{"compound": "Cu₂ZnZr", "space_group": "No. 225", "method": "rSCAN", "D(E) averaged from about 0.2 eV below to about 0.2 eV above EF [states/eV per atom]": 0.305, "average electron speed at the Fermi level [10⁵ m/s]": 5.933}
{"compound": "CaMg₃Se₄", "space_group": "No. 8", "system": "under 2 GPa", "method": "r2SCAN meta-GGA", "wavenumber of the lowest-lying optical phonon at the Brillouin zone centre (negative if imaginary) [cm-1]": 67.65, "mean high-frequency relative permittivity": 4.603, "isotropically averaged refractive index n(λ → ∞)": 2.146}